{"formula": "clean cubic TaN(100) in a distorted geometry", "case": "Cl atom (bonded to Ta of the surface) of reacted InCl3 (split into Cl2In (on Ta) and Cl (on Ta)), θ = 0.65 nm⁻²", "xc": "r²SCAN+rVV10", "remark": "the thin slab distorts; the surface is metastable, as it has a lower form; other products may be lower", "Cl(adsorbate)-Ta(surface) bond distance [Å]": 2.39, "vertical offset Δz from the highest non-H atom of the pre-adsorption surface [Å]": 1.9}